compound; space group; theory; result
monoclinic As4Ni3PdTiZr2; Pm; r²SCAN; "field gradient Vzz (Ti) -2.20 ×10²¹ V/m²; field gradient's asymmetry (Ti) 0.10; quadrupole coupling size (Ti) 13.1 MHz; highest NQR line (Ti) 2.81 MHz"
tetragonal Ac2O10Ti3Tl2; I4/mmm; r2SCAN+rVV10; "field gradient Vzz (Tl) 8.79 ×10²¹ V/m²; field gradient's asymmetry (Tl) 0.00; field gradient Vzz (Ac) 2.72 ×10²¹ V/m²; field gradient's asymmetry (Ac) 0.00"
In3SCl7; P3m1; r2SCAN+rVV10; "field gradient Vzz (In) -3.32 ×10²¹ V/m²; field gradient's asymmetry (In) 0.19; quadrupole coupling size (In) 62.0 MHz; highest NQR line (In) 10.3 MHz; field gradient Vzz (S) -3.62 ×10²¹ V/m²; field gradient's asymmetry (S) 0.00"
orthorhombic Ni3Si5Y2; Ibam; r²SCAN; "field gradient Vzz (Y) 2.96 ×10²¹ V/m²; field gradient's asymmetry (Y) 0.84"